Calculated properties

## amorphous In-Ga-Zn oxide (In:Ga:Zn = 3:2:1), O atom (bonded to 2 In, 1 Ga and 1 Zn; 2.75 Å from the defect) at an O vacancy holding one H (charge -1; as H on metal; the missing O was bonded to 2 In, 1 Ga and 1 Zn; nearest metals Ga at 1.6 Å, In at 2.1 Å, In at 2.2 Å, Zn at 2.9 Å and Zn at 3.0 Å)
r2SCAN results
remark: not checked against measurements; a learned potential made the glass; it may ionize in a larger cell; metals trap two of the electrons, and in HSE06 such forms are almost never as stable as charge +1; without the cell's charged background, about 0.2 eV higher per unit of positive charge; with the core hole its sign may differ
initial-state O 1s binding energy relative to the average for oxygen in the defect-free film: 0.06 eV
initial-state O 1s core-level binding energy shift relative to the same atom in the defect-free structure: 0.03 eV

## cubic BN, V_N–Mg_B pair, charge -1, spin 1/2, about Cs symmetry, nucleus: Mg with 3 N at 1.93 to 1.95 Å, part of the defect, 2.28 Å from the atom with the most spin
DD-PBE0 on HSE06 geometries results
remark: the isotropic part lacks core polarization
²⁵Mg Fermi contact term a_iso: 0.72 MHz
axial component b of the ²⁵Mg hyperfine tensor (A∥ = A_iso + 2b): -3.05 MHz

## amorphous In-Ga-Zn-O (In:Ga:Zn = 4:2:3), O atom (of those within 4 Å) whose 1s level changes most at an O vacancy (charge 0)
HSE06 ΔSCF on r2SCAN geometries results
remark: not checked against measurements; a learned potential made the glass; some sites may ionize in a larger cell; some sites include a lasting rearrangement of the glass
mean O 1s binding energy of 23 sites minus that of all O atoms in the defect-free film: -0.23 eV
lowest O 1s core-level shift among 23 sites, relative to the mean O 1s binding energy of the defect-free film: -0.98 eV
XPS binding-energy shift of O 1s from the oxygen average in the defect-free film (highest value among 23 sites): 0.36 eV
dispersion (1 s.d.) of oxygen 1s core-level shifts among 23 sites: 0.35 eV
mean O 1s binding energy of the 3 sites bound to 2 In, 1 Ga and 1 Zn minus that of all O atoms in the defect-free film: -0.22 eV
site-averaged oxygen 1s core-electron binding energy shift (ΔCEBE) for the 4 sites bonded to 3 indium and 1 zinc atoms, relative to the oxygen mean in the defect-free film: -0.14 eV

## clean GaAs(110) surface, reaction PH3(g) → PH2* + H* (dissociative adsorption; PH2 goes to the In atom and H to the As atom) at two bonded surface atoms (bare In and bare As), 1.35 nm² supercell
RPBE//r2SCAN+rVV10 results
remark: r2SCAN+rVV10 missed its lab check on barriers
energy of the transition state above the separated reactants: 1.27 eV
backward reaction barrier: 1.21 eV

## amorphous Y2O3, reaction Y-O + HCl → Y-Cl + H-O of one molecule with one Y-O bond, at one 2.16 Å bond picked as typical, with the attacked Y bonded to 5 O, and the leaving O to 4 Y at angles of 103°, 116° and 137° to the bond
r2SCAN+rVV10 results
remark: a learned potential made the glass; the molecule falls apart with no barrier; the attacked bond doesn't fully break
theoretical Eg(Γ) of the product cell: 4.26 eV

## periclase (MgO), As_i center, q = -1, without phonon-carrier scattering
PBEsol (partly with r2SCAN force constants) + T-matrix and Boltzmann transport results
remark: the same calculation in r2SCAN missed its lab check on dopants that give free carriers; the defect's scattering is probably a little low
kL (300 K, defect conc. 1e17 cm⁻³): 54.2 W/(m K)
phononic thermal conductivity at 300 K with 1 × 10¹⁸ defects per cubic centimeter: 53.5 W/(m K)
lattice thermal conductivity (LTC) with 1 × 10^19 defects/cm^3 at T = 300 K: 48.2 W/(m K)
kph (300 K, defect conc. 1e20 cm⁻³): 28.5 W/(m K)
phonon thermal conductivity at 300 K and a defect density of 1 × 10²¹ cm⁻³: 9.37 W/(m K)

## hexagonal La2O3 (P-3m1, No. 164), V_La–Hf_La pair, defect charge 0, O site with CN = 4, host d(O–La) = 2.37–2.45 Å
r2SCAN results
remark: such values missed their lab check
initial-state O 1s core-level binding-energy shift relative to the perfect crystal, averaged over 2 atoms 3.5 Å from the defect center: 0.11 eV
initial-state ΔEB(O 1s), defective minus perfect crystal, for a single atom 3.9 Å from the defect centre (lower signed value of 2 site types there): -0.34 eV
initial-state O 1s core-level binding energy shift relative to the pristine crystal for an atom 3.9 Å from the defect center (higher value of 2 inequivalent site types at that distance): 0.52 eV
O 1s EB(defective) − EB(pristine) in the initial-state picture for an atom 4.1 Å from the defect centre: -0.28 eV
O 1s EB(defective) − EB(pristine) in the initial-state picture for an atom 4.5 Å from the defect centre: -0.39 eV
O 1s EB(defective) − EB(pristine) in the initial-state picture for an atom 5.2 Å from the defect centre: -0.25 eV

## interstitially dissolved subsurface H in TiN(100), 1.4 H/nm², most stable site at a depth of 2.15–4.3 Å
r2SCAN+rVV10 on rescaled rev-vdW-DF2 geometries results
remark: the same calculation in rev-vdW-DF2 missed its lab check on pure metals
absorption energy per H atom with respect to H2 gas (negative when exothermic): 2.39 eV

## bare m-HfO2(001) surface, surface O atom (bonded to O and 2 Hf; level with the adsorbate-free surface's top heavy atom; one of 2 alike) beside reacted F2 (split into 2 × F (on Hf)), adsorption density 0.95 nm⁻²
r2SCAN ΔSCF on r2SCAN+rVV10 geometries results
remark: its lab check passed, but had no case like this; the surface is metastable, as it has a lower form; other products may be lower; less sure, as electrons probably drifted into a level that the hole pulls down
EB(O 1s) (adsorbate-free surface E_vac = 0, calibrated to one experimental line): 537.78 eV
binding energy offset of the oxygen 1s photoemission peak from the substrate's own peak: 1.73 eV
relaxation contribution to the O 1s chemical shift with respect to the substrate peak: 0.37 eV

## one Sb adatom at the A step of Cu(111), the step with a square microfacet
transition-state theory on PBEsol with r2SCAN+rVV10's prefactor results
remark: the same calculation in r2SCAN+rVV10 missed its lab check on barriers; only a scale, as the barrier is under 3 kT
terrace hopping rate per path at 25 °C: 2.4e+11 s⁻¹
terrace hopping rate per path at 100 °C: 3.5e+11 s⁻¹
terrace hopping rate per path at 250 °C: 5.5e+11 s⁻¹
terrace hopping rate per path at 400 °C: 7e+11 s⁻¹

## wurtzite GaN (P63mc), Mn on Ga's site next to Sc on Ga's site, charge -1, spin 5/2, about Cs symmetry, nucleus: Mn with 4 N at 2.06 to 2.08 Å, part of the defect and with the most spin
DD-PBE0 on HSE06 geometries results
remark: transition-metal guests' couplings missed their lab check; the orbital term is left out, and may be large
isotropic ⁵⁵Mn HFC a_iso: -103 MHz
axial hyperfine constant b(⁵⁵Mn) (A∥ = A_iso + 2b): -0.42 MHz

## monoclinic ZrO2 (P21/c), Ni on Zr's site, net spin 2 μB at charge -2 and 1 μB at charge -3
HSE06 results
remark: such values missed their lab check
structural relaxation energy of the q = -2 state from the atomic positions of the q = -3 state: 1.51 eV

## reaction Co(iPr-dad)2* → Co(iPr-dad)* + iPr-dad* on Si-terminated CoSi2(111) precovered with 16.1 Si per nm², 1.49 nm² cell, iPr-dad: 1,4-diisopropyl-1,4-diazabutadiene
rev-vdW-DF2 results
remark: this method missed its lab check on clean surfaces' barriers; the surface itself rearranges; only an estimate, as no saddle converged; it binds differently on the clean surface
TS energy shift, covered minus clean surface, gas-referenced: 0.87 eV

## Au at the coincidence heterointerface formed by Ta-terminated trigonal Ta2N(0001) and Cu(111), solute coverage 1 atom per 0.72 nm², 13:9 coincidence cell, 13.9° rotation, Ta2N strained -1.2% and -1.2%
r2SCAN results
remark: not checked against measurements; an idealized interface, with no sites tried inside the Ta2N; the conductor would break within itself first
solute segregation energy to the free Ta2N fracture surface relative to a substitutional site in bulk Cu (negative if bound): -0.84 eV

## the aqueous cleavage of the Al-N bond of AlCl2(H2O)-NHAl(OH)2(H2O) (a cluster model of AlN) by OH⁻, 3 further explicit waters, etchant at 1 mol/L, hydrolysis
ωB97M-V/SMD//B3LYP-D4 results
remark: this method missed its lab check; includes the metal's uptake of water; the metal may hold too few waters; forms with a further bridge, which can be much lower, were left out
G(reactant complex) − G(separated reactants) at 25 °C: -59.2 kJ mol⁻¹
Gibbs free energy of activation for Al–N bond cleavage at 25 °C relative to the separated reactants: -20.5 kJ mol⁻¹
relative Gibbs energy of the post-reaction complex (25 °C, separated reactants as zero): -109.3 kJ mol⁻¹

## V_O+H near the SiO2/Si0.5Ge0.5(001) interface, with the Si0.5Ge0.5 strained to Si, located in Si0.5Ge0.5, interface 1 at a distance of 0.3 Å
r2SCAN results
remark: one site in one model; this method missed its lab check
Si-H bond length, charge state 0: 1.490 Å
harmonic Si-H stretch wavenumber, charge state 0: 2149 cm^-1
anharmonic Si-H stretch wavenumber, charge state 0: 2075 cm^-1
harmonic ω(Si-D) at charge state 0: 1546 cm^-1
Si-D local vibrational mode (LVM) frequency with anharmonic correction, charge state 0: 1508 cm^-1

## isolated Nb adatom on Ag(100)
r2SCAN+rVV10 results
adatom–surface-atom exchange energy: -0.933 eV

## single Zn adatom at a close-packed step of Nb(110)
transition-state theory on r2SCAN+rVV10 with PBEsol's prefactor results
remark: this method missed its lab check on barriers; the program warned about an electronic state; the slab's magnetism may be an artefact; the prefactor is assumed, and may be tenfold off
per-path rate constant for interlayer exchange down the step at 25 °C: 9.3 s⁻¹
per-path rate constant for interlayer exchange down the step at 100 °C: 1700 s⁻¹
per-path rate constant for interlayer exchange down the step at 250 °C: 600000 s⁻¹
per-path rate constant for interlayer exchange down the step at 400 °C: 1.6e+07 s⁻¹

## N4Si3 (P31c, No. 159), α-Si3N4-type, (0001)[11-20] shear, other stresses relaxed
r2SCAN results
remark: the indices depend on the axes' setting, which may be turned 180° about c from the usual one
ΔV/V0 at shear strain γ = 21%: -1.1 %
ΔV/V0 at shear strain γ = 24.5%: -1.4 %
ΔV/V0 at shear strain γ = 28%: -1.7 %
ΔV/V0 at shear strain γ = 31.5%: -1.9 %
ΔV/V0 at shear strain γ = 35%: -1.8 %
ΔV/V0 at shear strain γ = 36.8%: -1.4 %

## gaseous GeCl(OH)3, name: chlorotrihydroxygermane
binary-encounter-Bethe (BEB) theory on G0W0 levels//ωB97X-D3(BJ) results
remark: not checked against measurements
electron-impact total ionization cross section (TICS) at 200 eV: 9.64 Å²
electron-impact total ionization cross section (TICS) at 500 eV: 5.84 Å²
electron-impact total ionization cross section (TICS) at 1000 eV: 3.58 Å²

## an extra Rh atom in amorphous Hf2Si2O5N2, charge 0, mean over cells
DD-PBE0 on r2SCAN geometries results
remark: not checked against measurements; a learned potential made the glass
barrier to diffuse 10 Å from its lowest-energy site: 1.92 eV

## the first transition state in the aqueous cleavage of the Si-Si bond of SiH2(SiH3)-SiH3 (a cluster model of silicon) by HF2⁻, no further explicit waters, etchant at 1 mol/L, associative path; at this point: Si-F forms
B3LYP-D4/C-PCM results
Si–Si(leaving group) distance: 2.515 Å
imaginary frequency magnitude: 334 cm^-1
interatomic distance r(Si-F) for the developing bond: 1.785 Å
bond angle between the attacking and departing groups: 176 °

## C-site B near the boundary between SiO2 and polar-face 4H-SiC, in 4H-SiC, 1.3 Å from Si-face SiO2/4H-SiC(0001) interface 1, site coordinated by 4 Si
r2SCAN results
remark: one site in one model; the same calculation in HSE06 missed its lab check
(0/-1) charge transition level above the VBM of 4H-SiC: 0.42 eV

## GeO2 on (001)-oriented Ge, interstitial H (charge 0; spin moment 1 μB; 2.4 Å into the amorphous GeO2 from the interface; nearest its centre are H at 0.0 Å, O at 1.0 Å and O at 2.2 Å) in a stack
PBEsol on HSE06 geometries results
remark: atoms' shifts narrowly missed their lab check; one small model of the interface; the H stays a proton, with its electrons on the stack's own atoms
defect-induced initial-state O 1s binding-energy shift for one atom 3.1 Å from the defect center (highest value among 3 site types at that distance): 0.18 eV
defect-induced Ge 2p core-level binding-energy shift without final-state effects, for an individual atom 3.2 Å from the defect centre: 0.10 eV
defect-induced O 1s core-level binding-energy shift without final-state effects, for an individual atom 3.4 Å from the defect centre: -0.14 eV
defect-induced Ge 2p core-level binding-energy shift without final-state effects, for an individual atom 3.4 Å from the defect centre: 0.17 eV
defect-induced O 1s core-level binding-energy shift without final-state effects, for an individual atom 3.6 Å from the defect centre: 0.08 eV
change in Ge 2p binding energy on introducing the defect (initial-state model, single atom, lower in value of 2 kinds of site 3.7 Å from the defect centre): -0.04 eV

## V (Im-3m), cleavage on the (110) plane, cut between atomic planes 2.11 Å apart
r2SCAN results
remark: r2SCAN probably overstates the clean faces' magnetism
unrelaxed separation energy at an opening displacement of 0.15 Å: 0.076 J/m^2
unrelaxed separation energy at an opening displacement of 0.3 Å: 0.305 J/m^2
unrelaxed separation energy at an opening displacement of 0.45 Å: 0.656 J/m^2
unrelaxed separation energy at an opening displacement of 0.6 Å: 1.077 J/m^2
unrelaxed separation energy at an opening displacement of 0.8 Å: 1.686 J/m^2
unrelaxed separation energy at an opening displacement of 1.05 Å: 2.409 J/m^2

## normal spinel Al2MgO4, Pb_Al center
DD-RSH-CAM results
remark: spin-orbit coupling matters here, and is left out; the host's gap may be too wide; this method missed its lab check
E(+/-) - E_VBM: 5.59 eV
E_CBM - E(+/-): 3.65 eV

## cubic BAs, copper dopant on a boron site, most stable geometry for each charge state
HSE06 results
remark: not checked against measurements
(-1/-2) charge transition level above the VBM at -1.5% hydrostatic volume change: 1.004 eV
(-1/-2) charge transition level above the VBM at +1.5% hydrostatic volume change: 1.001 eV
charge transition level ε(-1/-2) relative to the VBM at -2% biaxial strain in the (001) plane, most favorable defect orientation: 0.983 eV
charge transition level ε(-1/-2) relative to the VBM at +2% biaxial strain in the (001) plane, most favorable defect orientation: 0.955 eV
Fermi level above EV at which the stable charge state changes between -1 and -2, for the lowest-energy defect orientation at +1% strain under uniaxial stress along [110]: 0.992 eV

## Si dangling bond with three N back-bonds plus an added Br atom near the interface between SiO2 and Si3N4, within non-crystalline Si3N4, 6.8 Å from interface no. 1
HSE06 results
remark: one site in one model; the passivant doesn't stay bonded at the defect; the defect moves or rebonds away from this site; its rebonding leaves an atom further out short of a bond
total spin magnetization in charge state +2: 0.00 Bohr magnetons
closest-neighbor bond length of the Br atom, to N, charge state +2: 1.865 Å
IAO atomic charge of Br for the defect in charge state +2: 0.25 e

## c-Si, C_i–N_Si pair, total magnetization (μB): 1 for q = 0, 0 for q = -1
r2SCAN results
remark: such values missed their lab check
structural relaxation energy of the q = 0 state from the atomic positions of the q = -1 state: 0.15 eV
S (q = 0, from the q = -1 geometry): 5.0
energy of the effective phonon mode at charge 0, 1D configuration coordinate for the 0/-1 transition: 29 meV
structural relaxation energy of the q = -1 state from the atomic positions of the q = 0 state: 0.12 eV
S (q = -1, from the q = 0 geometry): 4.1
energy of the effective phonon mode at charge -1, 1D configuration coordinate for the 0/-1 transition: 30 meV

## ordered ZnSe0.25S0.75 (P-43m, No. 215), Mo_i center, ordered alloy
DD-RSH-CAM results
remark: a lower state may be missing; a charge may not be stable; this method missed its lab check
minimum stable charge state: -1 e

## 3C-SiC(001) (2×1), H-covered apart from the site, reaction SiH3* + H* → SiH2* + H2(g) (elimination from an adsorbed fragment; the group's H leaves with the other site's H) at the two atoms of one dimer (Si-SiH3 and Si-H), 1.52 nm² supercell
rev-vdW-DF2//r2SCAN+rVV10 results
remark: not checked against measurements; the path's product lies well above the lowest
ΔE‡_rev (adsorbed products): 0.17 eV

## amorphous In-Ga-Zn-O (In:Ga:Zn = 2:3:1), random atom, pristine structure
HSE06 ΔSCF on r2SCAN geometries results
remark: not checked against measurements; a learned potential made the glass
mean Ga 2p binding energy of 16 sites minus that of all Ga atoms in the defect-free film: 0.09 eV
lowest Ga 2p core-level shift among 16 sites, relative to the mean Ga 2p binding energy of the defect-free film: -0.47 eV
XPS binding-energy shift of Ga 2p from the gallium average in the defect-free film (highest value among 16 sites): 0.52 eV
dispersion (1 s.d.) of gallium 2p core-level shifts among 16 sites: 0.28 eV
Ga 2p XPS binding-energy shift from the element's average in the defect-free film (mean over the 12 sites 4-fold coordinated by O): 0.07 eV
Ga 2p XPS binding-energy shift from the element's average in the defect-free film (mean over the 4 sites 5-fold coordinated by O): 0.15 eV